First-principles data

PET-MAD-S 1.6 (machine-learned potential) gives orthorhombic WTa<sub>3</sub> (space group Cmmm, no. 65) a volume per atom of 17.5 Å³/atom. r²SCAN+SOC gives trigonal LiNaGeF<sub>6</sub> (space group P312, no. 149) a ΔE<sub>f</sub> of -2.95 eV per atom. BLYP predicts that Nb2AlN (space group R-3m) has a ΔE<sub>f</sub> of -0.58 eV per atom. vdW-DF-C09 predicts that orthorhombic MoGeSi (space group Fdd2, no. 43) has an average DOS within approximately ±0.2 eV of the Fermi level of 0.280 states/eV per atom. DFT (r2SCAN) gives orthorhombic AgLiTe (space group Pnma, no. 62) (at the lattice parameters of NaLiTe) a frequency of the lowest Γ-point optical mode (negative values denote imaginary frequencies) of 12.88 cm^-1. hybrid DFT (HSE06) gives Lu2Mn3NiSn4 (space group C222) a magnetization M of 1.26 μ_B/atom. DFT-PBEsol predicts that trigonal ordered Sr<sub>0.5</sub>Ca<sub>0.5</sub>CdSn (space group P3m1, no. 156) has a C<sub>33</sub> of 64.56 GPa, a C<sub>44</sub> of 38.65 GPa, a Poisson's ratio (Hill) of 0.217, a longitudinal acoustic velocity (polycrystalline average) of 3.809 km s⁻¹, a transverse elastic wave velocity in the polycrystal of 2.290 km s⁻¹ and a Debye temperature from elastic wave velocities of 252.0 K. DFT (r2SCAN) predicts that tetragonal AuGaSe<sub>2</sub> (space group I-42d, no. 122) (at the lattice parameters of AgGaSe<sub>2</sub>) (remark: without LO-TO splitting) has a top zone-centre optical mode of 230 cm^-1. PET-OMat-S (machine-learned potential) gives tetragonal Y<sub>4</sub>Ir<sub>2</sub>AgAuC<sub>2</sub> (space group I4/mmm, no. 139) (remark: doubtful: the cell and its end members may not have kept one structure) an Y<sub>2</sub>IrAuC–Y<sub>2</sub>IrAgC mixing energy (P4/mmm endmembers as reference) of -0.210 meV atom⁻¹. DFT-PBEsol gives orthorhombic Mo<sub>2</sub>Ru<sub>3</sub>Al (space group Cmmm, no. 65) (at the lattice parameters of Nb<sub>2</sub>Ru<sub>3</sub>Al) a calculated electronic band gap of 0.00 eV. r²SCAN+rVV10 predicts that monoclinic Ti<sub>2</sub>ZnN (space group C2/m, no. 12) has an average DOS within approximately ±0.4 eV of the Fermi level of 0.542 states/eV per atom. HSEsol gives rhombohedral Sr<sub>2</sub>Rh<sub>3</sub>Zn (space group R-3m, no. 166) (at the lattice parameters of La<sub>2</sub>Rh<sub>3</sub>Zn) a calculated electronic band gap of 0.00 eV. PET-OMat-S (machine-learned potential) predicts that monoclinic Ni<sub>4</sub>NbWAl<sub>6</sub> (space group C2/m, no. 12) (remark: without LO-TO splitting) has a top zone-centre optical mode of 430 cm^-1. r²SCAN+D3(BJ) gives rhombohedral NaScBi<sub>2</sub>O<sub>6</sub> (space group R3, no. 146) (biaxially strained by +3% in the (0001) plane, cell otherwise fixed) a strain-induced change in total energy of 22.24 meV atom⁻¹ and an average of the two in-plane principal stresses (tension taken as positive) of 8.078 GPa. SG4 predicts that orthorhombic Sc<sub>4</sub>AsP<sub>2</sub>Te (space group Cmmm, no. 65) has an average DOS within approximately ±0.2 eV of the Fermi level of 0.249 states/eV per atom. DFT (r2SCAN) predicts that tetragonal LaCu<sub>2</sub>Zn<sub>2</sub> (space group I4/mmm, no. 139) has a frequency of the lowest Γ-point optical mode (negative values denote imaginary frequencies) of 88.46 cm^-1.